Simulation summary

C28H28Br2N4O10Zn [P-1, no. 2] was studied in r2SCAN+rVV10, where its field gradient Vzz (Zn) equals -3.91 ×10²¹ V/m², its field gradient's asymmetry (Zn) equals 0.23, its quadrupole coupling size (Zn) equals 11.5 MHz, its highest NQR line (Zn) equals 3.42 MHz, its field gradient Vzz (Br) equals 73.9 ×10²¹ V/m² and its field gradient's asymmetry (Br) equals 0.06.